compound	symmetry	system	functional	remark	result
diffusion of N along a Σ9 (221)[1-10] symmetrical tilt grain boundary in body-centred cubic Mo	-	-	r²SCAN	this method missed its lab check	migration barrier of the interstitial N (along [1-10]) 1.32 eV; migration barrier of the interstitial N (along [11-4]) 2.12 eV
α-aluminum(III) oxide	-	(Hf_Al–Ga_Al) defect complex, charge 0, spin 1/2, about C3 symmetry, nucleus: O with 2 Al at 1.80 Å and 1 Hf at 2.04 Å, 2.42 Å from the atom with the most spin, mean of 3 alike	HSE	this charge is never the stable one	principal ¹⁷O hyperfine value (smallest in size) -40.9 MHz; principal ¹⁷O hyperfine value (middle in size) -41.3 MHz; principal ¹⁷O hyperfine value (largest in size) -85.9 MHz; core-polarization part of the isotropic ¹⁷O hyperfine coupling 11.4 MHz
bimolecular gas-phase exchange ScH2Cl + AlH3 → ScH3 + AlH2Cl	-	-	PW6B95-D3(BJ)//ωB97X-D3(BJ)	not checked against measurements	reaction enthalpy at 298 K 70.1 kJ/mol
amorphous Ta2O5 with 4.7 OH/nm²	-	reaction O-H* + O-HfCl3* → (O)2HfCl2* + HCl (later ligand exchange; following O-H* + HfCl4 → O-HfCl3* + HCl; the grafted Hf is bonded to two O and one OH of the surface), 1.27 nm² cell	ωB97M-V//r2SCAN+rVV10	r2SCAN+rVV10 missed its lab check on barriers; may be largely strain; one patch of a glass that a learned potential made	activation barrier 1.09 eV; reverse barrier (largest rise from a minimum to a saddle) 0.26 eV; overall barrier (largest rise from any state to a later one, desorption included) 1.15 eV
Ir(111), with a quarter layer of O in fcc hollows (2×2)	-	C atom (bonded to 2 C and 2 Co) of intact adsorbed dicobalt hexacarbonyl tert-butylacetylene, coverage 0.98 per nm²	RPBE ΔSCF on r2SCAN+rVV10 geometries	not checked against measurements; at best metastable, as a reacted form is lower	core-level C 1s binding-energy shift (relative to C bonded to 2 C and 2 Co in gaseous CCTBA, after adding the adsorbate-free surface's work function) -1.04 eV
zinc blende aluminium arsenide	-	Ca interstitial migration, path: the lowest for long-range travel, charge +2	GGA-PBEsol	not checked against measurements	lowest principal value of the saddle's elastic dipole less the ground state's orientation average (positive if it expands the crystal) -5.4 eV; middle principal value of the saddle's elastic dipole less the ground state's orientation average (positive if it expands the crystal) 7.2 eV; highest principal value of the saddle's elastic dipole less the ground state's orientation average (positive if it expands the crystal) 7.2 eV
3C-SiC	F-43m	P on Si's site next to interstitial H, 3C polytype, charge 0, C3v symmetry, local vibrational mode: the highest of 4 found about its light atoms, 2-fold degenerate	r²SCAN	the defect has a further local mode, which wasn't calculated	isotope shift of the harmonic wavenumber (D in place of the defect's H) -384.7 cm-1; harmonic H/D wavenumber ratio (D in place of the defect's H) 1.359
initially bare Ru(10-10), after adsorbing 2.2 H per nm²	-	reaction 1/2 H2(g) → H(surface), 0.92 nm² cell	r2SCAN+rVV10	this method missed its lab check; its electronic state is in doubt; r2SCAN+rVV10's magnetism here may be an artefact	mean reaction energy (from zero up to this coverage) -0.63 eV; mean reaction energy (from 1.1 per nm² up to this coverage) -0.64 eV
a rearranged form of bare monoclinic ZrO2(001), after adsorbing 11.2 HBr per nm²	-	1.07 nm² cell	r2SCAN+rVV10	a rebuilt layer, which a real surface needn't reach	mean Bader charge before the modification (surface Zr bonded to 1 Br of the added atoms) 2.61 e; mean Bader charge after the modification (surface Zr bonded to 1 Br of the added atoms) 2.68 e; mean length of the intact back bonds to O before the modification (surface Zr bonded to 1 Br of the added atoms) 2.103 Å; mean length of the intact back bonds to O after the modification (surface Zr bonded to 1 Br of the added atoms) 2.135 Å
Al vacancy near the SiO2/polar-Al0.25Ga0.75N interfaces	-	3.9 Å into the Al0.25Ga0.75N from interface 2, the N face, (000-1), of Al0.25Ga0.75N against SiO2, at a site bonded to 4 N, Fermi level at the VBM of Al0.25Ga0.75N, against fcc Al	r²SCAN	one site in one model; the defect moves or rebonds away from this site; not converged with the cell's size; not checked against measurements	formation energy (charge +4) 8.84 eV; formation energy (charge +3) 8.30 eV; formation energy (charge +2) 8.94 eV
decomposition step of surface-bound cyclic CH2CH2CH2CH2CH to cyclic CH2CH2CH2CHCH plus adsorbed H on Cu(111)	-	-	harmonic transition-state theory on rev-vdW-DF2	this method missed its lab check on barriers	log10 of the forward rate constant in s⁻¹ (200 °C) 8.4; log10 of the forward rate constant in s⁻¹ (300 °C) 9.2; log10 of the forward rate constant in s⁻¹ (400 °C) 9.8; log10 of the backward rate constant in s⁻¹ (300 °C, per site at unit coverages) 6.6
SiO2(101) (α-cristobalite, 4.9 single silanols/nm²)	-	band of the Si-O stretch of O bonded to Mo and Si (mixed with the Mo-O stretch of O bonded to Mo and Si; one mode per cell) at the reacting site after the step O-MoOCl3* + NH3 → O-MoOCl2(NH2)* + HCl (earlier: MoOCl4 binds at O-H and loses Cl as HCl), 1.6 nm² cell	rev-vdW-DF2	such values missed their lab check in r2SCAN+rVV10; the product may have lower forms	harmonic wavenumber 988 cm-1
beta-trisilicon tetranitride	-	(Hf_Si–C_Si) defect complex, charge +1, spin 1/2, about C1 symmetry	r2SCAN on HSE06 geometries	-	net spin on all the C atoms 0.00 electrons; net spin on all the Hf atoms 0.00 electrons; net spin on all the N atoms 0.99 electrons; net spin on all the Si atoms 0.01 electrons
hydroxylated monoclinic HfO2(-111), with 2.3 terminal OH and 2.3 bridging OH per nm²	-	C atom (in C9H21HfO3; bonded to H, O and 2 C; one of 3 alike) of the adsorbed product of the step O-H* + Hf(OiPr)4 → O-Hf(OiPr)3* + iPrOH, coverage 0.76 per nm²	r2SCAN ΔSCF on r2SCAN+rVV10 geometries	not checked against measurements; the product may have lower forms	core-level C 1s binding-energy shift (relative to C bonded to H, O and 2 C in gaseous Hf(OiPr)4) 0.05 eV
wurtzite AlN	P63mc	Ti on Al's site next to interstitial H, charge +1, spin 1/2, about Cs symmetry, nucleus: Al with 4 N at 1.86 to 1.98 Å and 1 H at 2.08 Å, 3.07 Å from the atom with the most spin	DD-PBE0 on HSE06 geometries	this charge is never the stable one	quadrupole coupling eQVzz/h of ²⁷Al 12.6 MHz; net spin on the atom (in its Voronoi cell) 0.004 electrons
clean Si0.5Ge0.5(001)-2×1	-	band of the Si-H stretch of SiH3 bonded to Si (the lower in wavenumber of 2 such; one mode per cell) at the reacting site after the step Si2H6(g) → Si2H5* + H* (at the two atoms of one dimer (bare Si and bare Si)), 2.5 nm² cell	r2SCAN+rVV10	not checked against measurements; the product may have lower forms	infrared intensity (per cell, field normal to the surface) 13 km/mol
an extra Ag atom in silicon-rich hydrogenated amorphous silicon nitride (SiN:H) with 13% H	-	Fermi level at mid-gap	HSE06 on r2SCAN geometries	not checked against measurements; the glass is a bond-switching model; no lower charge was tried	most stable charge state -1 e
rhombohedral barium metatitanate	-	Ta_Ba, in the growth that favours it most, with chemical potentials relative to the elements of -0.69 eV for Ta and -2.32 eV for Ba	r2SCAN with HSE06 band edges	not checked against measurements	formation energy with Fermi level at valence band top (charge +3) -6.75 eV; formation energy with Fermi level in mid gap -0.81 eV
amorphous In-Zn mixed oxide with a molar In-to-Zn ratio of 1:1	-	O atom (bonded to 3 In and 1 Zn; 2.05 Å from the defect) at interstitial H (charge +1; as a hydroxyl; nearest metals In at 2.6 Å, In at 2.7 Å, In at 2.7 Å, In at 2.8 Å and In at 2.9 Å)	LAK on r2SCAN geometries	such values missed their lab check; a learned potential made the glass	quadrupole coupling C_Q of ¹⁷O -2.52 MHz
zero-bias junction of FE Hf0.5Zr0.5O2(001) (Pca2_1) with N-terminated TiN(111) on both sides	-	4 cation planes thick, ordered alloy, rock-salt TiN strained to fit the film, abrupt single-domain model, polarization counted from cubic fluorite, polarity named as it started, planes counted from the interface that the polarization points away from	r2SCAN+rVV10	not checked against measurements; the film didn't stay uniform, so its phase and any polarization are only the starting ones; an electrode reconstructed	out-of-plane polar cation-anion offset in cation plane 2 0.42 Å; out-of-plane polar cation-anion offset in cation plane 3 0.43 Å
reaction Hf(MeCp)2(NH3)* → Hf(MeCp)2* + NH3* on Hf/N-terminated HfN(100)	-	-	r2SCAN+rVV10//rev-vdW-DF2	the same calculation in rev-vdW-DF2 missed its lab check; no saddle, as the path falls straight to the products	energy of the proposed path's top above the adsorbed reactant 0.15 eV
a-In–Ga–Zn–O with cation ratio In:Ga:Zn = 2:1:3	-	nearest metal to an H on metal at an O vacancy holding one H (charge -1; with two electrons trapped on metals)	HSE06 ΔSCF on r2SCAN geometries	not checked against measurements; a learned potential made the glass; most sites may ionize in a larger cell; some sites aren't minima in HSE06; some sites include a lasting rearrangement of the glass; most sites are probably less stable than at charge +1	scatter (1σ) of the core-level Ga 2p binding-energy shift (over 4 sites where that is Ga) 0.22 eV; scatter (1σ) of the core-level In 3d binding-energy shift (over 8 sites where that is In) 0.41 eV; scatter (1σ) of the core-level Zn 2p binding-energy shift (over 11 sites where that is Zn) 0.27 eV
the gas-phase dissociative electron attachment e⁻ + Ti(OMe)4(OMe2) → Ti(OMe)3(OMe2) + OCH3⁻	-	-	r2SCAN-D4//ωB97X-D3(BJ)	not checked against measurements	thermochemical threshold energy at 0 K 2.73 eV
clean, distorted cubic TaN(100) surface	-	surface Ta atom (bonded to 5 N, and to C of the adsorbate; 0.6 Å below the adsorbate-free surface's top heavy atom; one of 2 alike) beside intact adsorbed benzene, coverage 0.65 per nm²	RPBE ΔSCF on r2SCAN+rVV10 geometries	its lab check passed, but had no case like this; the thin slab distorts; the surface is metastable, as it has a lower form; the slab is probably too thin, so it may be 0.4 eV off; its calibration, in a metal, may not carry over	core-level Ta 4f7/2 binding energy (from the Fermi level, calibrated to one measured line) 23.67 eV